Q: What does r²SCAN give for ordered BeS<sub>0.5</sub>Se<sub>0.5</sub> (space group I-42d, No. 122) (remark: without LO-TO splitting)?
A: The ω<sub>max</sub>(Γ) is 637 cm-1.